DFT results

*CH₃N(CH₂)CH₃ → *CH₃N(CH)CH₃ + *H on the Al/Co-terminated CoAl(110) facet / harmonic transition-state theory on RPBE//rev-vdW-DF2 / base-10 logarithm of the forward reaction rate constant in s⁻¹ at 200 °C 11.4 / base-10 logarithm of the forward reaction rate constant in s⁻¹ at 300 °C 11.7 / base-10 logarithm of the forward reaction rate constant in s⁻¹ at 400 °C 12.0 / log10(k_rev/s⁻¹) at 300 °C, per site at unit coverages 7.7
CH₃NC(CH₃)(O)NCH₃* → CH₃NC(CH₃)O* + CH₃N* on Ni(111) / harmonic transition-state theory on RPBE//rev-vdW-DF2 / base-10 logarithm of the forward reaction rate constant in s⁻¹ at 200 °C 11.1 / base-10 logarithm of the forward reaction rate constant in s⁻¹ at 300 °C 11.5 / base-10 logarithm of the forward reaction rate constant in s⁻¹ at 400 °C 11.8 / log10(k_rev/s⁻¹) at 300 °C, per site at unit coverages -9.8
CH₃C* → CH₂C* + H* on Ir(111) / harmonic transition-state theory on rev-vdW-DF2 (remark: this method missed its lab check on barriers) / base-10 logarithm of the forward reaction rate constant in s⁻¹ at 200 °C 4.0 / base-10 logarithm of the forward reaction rate constant in s⁻¹ at 300 °C 5.5 / base-10 logarithm of the forward reaction rate constant in s⁻¹ at 400 °C 6.6 / log10(k_rev/s⁻¹) at 300 °C, per site at unit coverages 6.7
*CH₃C(CH₂)CH₂ → *CH₃C(CH)CH₂ + *H on the Al/Ni-terminated NiAl(110) facet / harmonic transition-state theory on optB88-vdW//rev-vdW-DF2 (remark: the same calculation in rev-vdW-DF2 missed its lab check on barriers) / base-10 logarithm of the forward reaction rate constant in s⁻¹ at 200 °C 3.5 / base-10 logarithm of the forward reaction rate constant in s⁻¹ at 300 °C 5.0 / base-10 logarithm of the forward reaction rate constant in s⁻¹ at 400 °C 6.1 / log10(k_rev/s⁻¹) at 300 °C, per site at unit coverages 6.8
reaction Ru(C2H5)Cp(CO)2* → Ru(CH3CH)Cp(CO)2* + H* on Ru(0001) precovered with 5.0 O per nm², periodic surface cell of 1.59 square nanometres / harmonic transition-state theory on r2SCAN+rVV10//rev-vdW-DF2 (remark: the same calculation in rev-vdW-DF2 missed its lab check on clean surfaces' barriers; may be too fast, as any rise to the separated fragments isn't counted) / base-10 logarithm of the forward reaction rate constant in s⁻¹ at 200 °C 9.4 / base-10 logarithm of the forward reaction rate constant in s⁻¹ at 300 °C 9.9 / base-10 logarithm of the forward reaction rate constant in s⁻¹ at 400 °C 10.3 / log10(sr) at 300 °C, with sr the reactive sticking coefficient without blocking by the layer 0.0
dissociation of adsorbed C₂H₄ into 2 adsorbed CH₂ on Cu(111) / harmonic transition-state theory on optB88-vdW//rev-vdW-DF2 (remark: the same calculation in rev-vdW-DF2 missed its lab check on barriers; the saddle has no imaginary mode on a rigid slab) / base-10 logarithm of the forward reaction rate constant in s⁻¹ at 200 °C -6.2 / base-10 logarithm of the forward reaction rate constant in s⁻¹ at 300 °C -3.0 / base-10 logarithm of the forward reaction rate constant in s⁻¹ at 400 °C -0.6 / log10(k_rev/s⁻¹) at 300 °C, per site at unit coverages 11.5 / log10 of the reaction probability per gas-surface collision at 300 °C -15.2
reaction Co(acac)* → Co* + acac* on Co(0001), acac: acetylacetonate / harmonic transition-state theory on RPBE//rev-vdW-DF2 (remark: the saddle has no imaginary mode on a rigid slab) / base-10 logarithm of the forward reaction rate constant in s⁻¹ at 200 °C 5.3 / base-10 logarithm of the forward reaction rate constant in s⁻¹ at 300 °C 6.4 / base-10 logarithm of the forward reaction rate constant in s⁻¹ at 400 °C 7.3 / log10(k_rev/s⁻¹) at 300 °C, per site at unit coverages 8.0
*SiH₂F → *SiH₂ + *F on NbSi₂(101̄2) (Si-terminated) / harmonic transition-state theory on RPBE//rev-vdW-DF2 (remark: the surface itself rearranges) / base-10 logarithm of the forward reaction rate constant in s⁻¹ at 200 °C 8.2 / base-10 logarithm of the forward reaction rate constant in s⁻¹ at 300 °C 8.9 / base-10 logarithm of the forward reaction rate constant in s⁻¹ at 400 °C 9.4 / log10(k_rev/s⁻¹) at 300 °C, per site at unit coverages 8.2
the reaction PtI* → Pt* + I* on Si-terminated PtSi(011) (axes b < a < c) / harmonic transition-state theory on r2SCAN+rVV10//rev-vdW-DF2 (remark: the same calculation in rev-vdW-DF2 missed its lab check on barriers) / base-10 logarithm of the forward reaction rate constant in s⁻¹ at 200 °C 10.1 / base-10 logarithm of the forward reaction rate constant in s⁻¹ at 300 °C 10.4 / base-10 logarithm of the forward reaction rate constant in s⁻¹ at 400 °C 10.7 / log10(k_rev/s⁻¹) at 300 °C, per site at unit coverages 11.7
*CH₃CHC → *CH₂CHC + *H on C54-TiSi₂(111) (Si-terminated) / harmonic transition-state theory on rev-vdW-DF2 (remark: this method missed its lab check on barriers) / base-10 logarithm of the forward reaction rate constant in s⁻¹ at 200 °C 1.4 / base-10 logarithm of the forward reaction rate constant in s⁻¹ at 300 °C 3.4 / base-10 logarithm of the forward reaction rate constant in s⁻¹ at 400 °C 4.9 / log10(k_rev/s⁻¹) at 300 °C, per site at unit coverages 5.8
surface step MoF₅* + SiCl₃* → MoF₄* + SiCl₃F* on the silicon-terminated (112) face of tetragonal MoSi₂ / harmonic transition-state theory on RPBE//rev-vdW-DF2 (remark: a lower path, on which other bonds change too, may exist; further bonds break past the saddle) / log10(kf/s⁻¹) at 200 °C, per site at unit coverages -1.2 / log10(kf/s⁻¹) at 300 °C, per site at unit coverages 1.2 / log10(kf/s⁻¹) at 400 °C, per site at unit coverages 2.9 / log10(k_rev/s⁻¹) at 300 °C, per site at unit coverages 1.2
TaF₂* + H* -> TaF* + HF* step on the Si-terminated TaSi₂(101̄2) slab / harmonic transition-state theory on rev-vdW-DF2 (remark: this method missed its lab check on barriers; the saddle is only one stage's, and another may be higher; DFT didn't follow the whole path) / log10(kf/s⁻¹) at 200 °C, per site at unit coverages -2.4 / log10(kf/s⁻¹) at 300 °C, per site at unit coverages 0.3 / log10(kf/s⁻¹) at 400 °C, per site at unit coverages 2.3 / log10(k_rev/s⁻¹) at 300 °C, per site at unit coverages 10.0
the reaction Ta(CH3)2(NH2)Cl2* → Ta(CH3)(NH2)Cl2* + CH3* on N-terminated ε-TaN(10-11) / harmonic transition-state theory on optB88-vdW//rev-vdW-DF2 (remark: the same calculation in rev-vdW-DF2 missed its lab check on barriers) / base-10 logarithm of the forward reaction rate constant in s⁻¹ at 200 °C 9.8 / base-10 logarithm of the forward reaction rate constant in s⁻¹ at 300 °C 10.4 / base-10 logarithm of the forward reaction rate constant in s⁻¹ at 400 °C 10.8 / log10(k_rev/s⁻¹) at 300 °C, per site at unit coverages 0.6
MoO(CH₃)Cl₂* → MoO(CH₃)Cl* + Cl* on Mo(110) / harmonic transition-state theory on rev-vdW-DF2 (remark: this method missed its lab check on barriers; a bond is so stretched that an adsorbate may be little more than its pieces) / base-10 logarithm of the forward reaction rate constant in s⁻¹ at 200 °C 10.8 / base-10 logarithm of the forward reaction rate constant in s⁻¹ at 300 °C 11.1 / base-10 logarithm of the forward reaction rate constant in s⁻¹ at 400 °C 11.3
PH₃(ad) → PH₂(ad) + H(ad) on β-Mo₂N(001) (Mo/N-terminated) / harmonic transition-state theory on r2SCAN+rVV10//rev-vdW-DF2 (remark: the same calculation in rev-vdW-DF2 missed its lab check on barriers; the saddle is mainly another motion than the bond's breaking) / base-10 logarithm of the forward reaction rate constant in s⁻¹ at 200 °C 11.0 / base-10 logarithm of the forward reaction rate constant in s⁻¹ at 300 °C 11.1 / base-10 logarithm of the forward reaction rate constant in s⁻¹ at 400 °C 11.2 / log10(k_rev/s⁻¹) at 300 °C, per site at unit coverages 2.4 / log10 of the reaction probability per gas-surface collision at 300 °C 0.0
scission of AlHF* into AlF* and H* on γ-TiAl(110) terminated by Al / harmonic transition-state theory on optB88-vdW//rev-vdW-DF2 (remark: the same calculation in rev-vdW-DF2 missed its lab check on barriers; no saddle was found on the path) / base-10 logarithm of the forward reaction rate constant in s⁻¹ at 200 °C 11.3 / base-10 logarithm of the forward reaction rate constant in s⁻¹ at 300 °C 11.7 / base-10 logarithm of the forward reaction rate constant in s⁻¹ at 400 °C 12.1 / log10(k_rev/s⁻¹) at 300 °C, per site at unit coverages 8.5
the reaction Ti(NH2)F3* + H* → Ti(NH2)F2* + HF* on N/Ti-terminated TiN(100) / harmonic transition-state theory on RPBE//rev-vdW-DF2 (remark: freeing the products takes more than this barrier; a reactant or product has no intact minimum) / log10(kf/s⁻¹) at 200 °C, per site at unit coverages -7.9 / log10(kf/s⁻¹) at 300 °C, per site at unit coverages -4.1 / log10(kf/s⁻¹) at 400 °C, per site at unit coverages -1.4
SiH₃Cl* -> SiH₂Cl* + H* on RhSi(011) with the MnP structure, Si-terminated, in the b < a < c setting / harmonic transition-state theory on optB88-vdW//rev-vdW-DF2 (remark: the same calculation in rev-vdW-DF2 missed its lab check on barriers) / base-10 logarithm of the forward reaction rate constant in s⁻¹ at 200 °C 11.2 / base-10 logarithm of the forward reaction rate constant in s⁻¹ at 300 °C 11.5 / base-10 logarithm of the forward reaction rate constant in s⁻¹ at 400 °C 11.6 / log10(k_rev/s⁻¹) at 300 °C, per site at unit coverages 3.0 / log10 of the reaction probability per gas-surface collision at 300 °C -0.2
splitting of adsorbed PF into fluorine and phosphorus adatoms on the nickel-terminated (100) face of delta-phase Ni₂Si (axes chosen so that b < a < c) / harmonic transition-state theory on r2SCAN+rVV10//rev-vdW-DF2 (remark: the same calculation in rev-vdW-DF2 missed its lab check on barriers) / base-10 logarithm of the forward reaction rate constant in s⁻¹ at 200 °C 5.2 / base-10 logarithm of the forward reaction rate constant in s⁻¹ at 300 °C 6.5 / base-10 logarithm of the forward reaction rate constant in s⁻¹ at 400 °C 7.4
the reaction AlHF2* → AlF2* + H* on W(110) / harmonic transition-state theory on r2SCAN+rVV10//rev-vdW-DF2 (remark: the same calculation in rev-vdW-DF2 missed its lab check on barriers) / base-10 logarithm of the forward reaction rate constant in s⁻¹ at 200 °C 13.0 / base-10 logarithm of the forward reaction rate constant in s⁻¹ at 300 °C 13.1 / base-10 logarithm of the forward reaction rate constant in s⁻¹ at 400 °C 13.1 / log10(k_rev/s⁻¹) at 300 °C, per site at unit coverages 11.8 / log10 of the reaction probability per gas-surface collision at 300 °C 0.0
SiCl₃N(CH₃)₂* → N(CH₃)₂* + SiCl₃* on Ni/Si-terminated NiSi(111) / harmonic transition-state theory on optB88-vdW//rev-vdW-DF2 (remark: the same calculation in rev-vdW-DF2 missed its lab check on barriers; only an estimate, as no saddle converged; further bonds break past the saddle) / base-10 logarithm of the forward reaction rate constant in s⁻¹ at 200 °C 3.7 / base-10 logarithm of the forward reaction rate constant in s⁻¹ at 300 °C 5.4 / base-10 logarithm of the forward reaction rate constant in s⁻¹ at 400 °C 6.5 / log10(k_rev/s⁻¹) at 300 °C, per site at unit coverages -6.2 / log10 of the reaction probability per gas-surface collision at 300 °C -6.7
the reaction cyclo[CH2CH2CH2CH2CH2]* → cyclo[CH2CH2CH2CH2CH]* + H* on Si-terminated ZrSi2(021) (axes c < a < b) / harmonic transition-state theory on r2SCAN+rVV10//rev-vdW-DF2 (remark: the same calculation in rev-vdW-DF2 missed its lab check on barriers; the barrier may be too low, as DFT didn't follow the whole path) / base-10 logarithm of the forward reaction rate constant in s⁻¹ at 200 °C 0.0 / base-10 logarithm of the forward reaction rate constant in s⁻¹ at 300 °C 2.0 / base-10 logarithm of the forward reaction rate constant in s⁻¹ at 400 °C 3.5 / log10(k_rev/s⁻¹) at 300 °C, per site at unit coverages -5.8 / log10 of the reaction probability per gas-surface collision at 300 °C -10.4
*CH₂OH → *HCHO + *H on Mo₃Si(110) (Si-terminated) / harmonic transition-state theory on optB88-vdW//rev-vdW-DF2 (remark: the same calculation in rev-vdW-DF2 missed its lab check on barriers) / base-10 logarithm of the forward reaction rate constant in s⁻¹ at 200 °C 6.2 / base-10 logarithm of the forward reaction rate constant in s⁻¹ at 300 °C 7.4 / base-10 logarithm of the forward reaction rate constant in s⁻¹ at 400 °C 8.2 / log10(k_rev/s⁻¹) at 300 °C, per site at unit coverages 7.5
RhCl(PF₃)* → RhCl* + PF₃* on Rh(211) / harmonic transition-state theory on rev-vdW-DF2 (remark: this method missed its lab check on barriers) / base-10 logarithm of the forward reaction rate constant in s⁻¹ at 200 °C 9.4 / base-10 logarithm of the forward reaction rate constant in s⁻¹ at 300 °C 9.9 / base-10 logarithm of the forward reaction rate constant in s⁻¹ at 400 °C 10.2 / log10(k_rev/s⁻¹) at 300 °C, per site at unit coverages 8.2
the reaction AlFI* → AlI* + F* on Al/Ir-terminated IrAl(110) / harmonic transition-state theory on rev-vdW-DF2 (remark: this method missed its lab check on barriers) / base-10 logarithm of the forward reaction rate constant in s⁻¹ at 200 °C 0.9 / base-10 logarithm of the forward reaction rate constant in s⁻¹ at 300 °C 2.9 / base-10 logarithm of the forward reaction rate constant in s⁻¹ at 400 °C 4.3 / log10(k_rev/s⁻¹) at 300 °C, per site at unit coverages 10.8
*Rh(C₂H₅)Cl₂ + *H → *RhCl₂ + *C₂H₆ on the mixed Al/Rh-terminated RhAl(110) surface / harmonic transition-state theory on rev-vdW-DF2 (remark: this method missed its lab check on barriers) / log10(kf/s⁻¹) at 200 °C, per site at unit coverages 4.8 / log10(kf/s⁻¹) at 300 °C, per site at unit coverages 6.4 / log10(kf/s⁻¹) at 400 °C, per site at unit coverages 7.5 / log10(k_rev/s⁻¹) at 300 °C, per site at unit coverages 2.5
the reaction SiH4* → SiH3* + H* on Si-terminated NiSi2(111) / harmonic transition-state theory on optB88-vdW//rev-vdW-DF2 (remark: the same calculation in rev-vdW-DF2 missed its lab check on barriers) / base-10 logarithm of the forward reaction rate constant in s⁻¹ at 200 °C 2.9 / base-10 logarithm of the forward reaction rate constant in s⁻¹ at 300 °C 4.5 / base-10 logarithm of the forward reaction rate constant in s⁻¹ at 400 °C 5.5 / log10(k_rev/s⁻¹) at 300 °C, per site at unit coverages -0.6 / log10 of the reaction probability per gas-surface collision at 300 °C -7.2
the reaction CF2CCHC(CF2)O* → CFCCHC(CF2)O* + F* on Al-terminated θ-CuAl2(001) / harmonic transition-state theory on r2SCAN+rVV10//rev-vdW-DF2 (remark: the same calculation in rev-vdW-DF2 missed its lab check on barriers) / base-10 logarithm of the forward reaction rate constant in s⁻¹ at 200 °C 10.9 / base-10 logarithm of the forward reaction rate constant in s⁻¹ at 300 °C 11.1 / base-10 logarithm of the forward reaction rate constant in s⁻¹ at 400 °C 11.3 / log10(k_rev/s⁻¹) at 300 °C, per site at unit coverages -7.8
CNH* → CN* + H* step on the Si-terminated IrSi(011) slab (axes b < a < c) / harmonic transition-state theory on optB88-vdW//rev-vdW-DF2 (remark: the same calculation in rev-vdW-DF2 missed its lab check on barriers) / base-10 logarithm of the forward reaction rate constant in s⁻¹ at 200 °C 0.8 / base-10 logarithm of the forward reaction rate constant in s⁻¹ at 300 °C 3.0 / base-10 logarithm of the forward reaction rate constant in s⁻¹ at 400 °C 4.5 / log10(k_rev/s⁻¹) at 300 °C, per site at unit coverages 4.2